Computed values

We ran r2SCAN+rVV10 on a ferroelectric Pca2_1 Hf0.5Zr0.5O2(001) film sandwiched between N-terminated HfN(111) electrodes under short-circuit conditions (8 cation planes thick, ordered alloy, rock-salt HfN strained to fit the film, abrupt single-domain model, polarization counted from cubic fluorite, at the interface that the polarization points toward) (remark: not checked against measurements; the electrode is strained by up to 5.3%; an electrode reconstructed; the film reconstructed here) and found that its areal density of Zr(film)–Hf(electrode) contacts is 6.3 per nm², its shortest Zr(film)–Hf(electrode) distance is 3.28 angstrom and its average length of interfacial contacts between Zr atoms of the film and Hf atoms of the electrode is 3.56 angstrom.